Computed values

| formula | system | method | remark | standard half-cell reduction potential versus SHE [V] |
|---|---|---|---|---|
| the aqueous half-reaction [TiF3(OH)(H2O)2] + H⁺ + e⁻ ⇌ [TiF3(H2O)3] | - | ωB97M-V/SMD//B3LYP-D4 with no outer waters | this method missed its lab check; the method's mean absolute error on like measurements is 0.49 V | -0.07 |
| 2-electron reduction of aqueous [TeO$_2$(OH)$_4$]²⁻, with uptake of 2 H⁺, to [TeO$_3$]²⁻ and 3 H$_2$O | - | ωB97M-V/SMD//B3LYP-D4 with 12 explicit outer waters plus a DLPNO-CCSD(T) correction found without them | the method's mean absolute error on like measurements is 0.08 V | 1.06 |
| the aqueous half-reaction [Cu(H2O2)(O2)(H2O)4]⁺ + e⁻ ⇌ [Cu(HO2)2(H2O)3] + H2O | ligand, in any protonation state: peroxide | PBE0-D3(BJ)/SMD//B3LYP-D4 with no outer waters and a literature proton hydration energy | the same calculation in ωB97M-V/SMD missed its lab check; the method's mean absolute error on like measurements is 0.38 V; a ligand is largely a radical, so the oxidation state is only formal | 0.44 |
| electrode reaction [Cu(C$_2$H$_4$NO$_2$)(H$_2$O)$_3$]⁺ + e⁻ ⇄ [Cu(C$_2$H$_4$NO$_2$)(H$_2$O)] + 2H$_2$O (aqueous) | ligand, in any protonation state: acetohydroxamate | ωB97M-V/C-PCM//B3LYP-D4 with no outer waters and a literature proton hydration energy | the same calculation in ωB97M-V/SMD missed its lab check | 0.23 |